DFT (PBEsol) gives Mn2B (I4/mcm) a density of states within about 0.4 eV of the Fermi level of 0.953 states/eV per atom.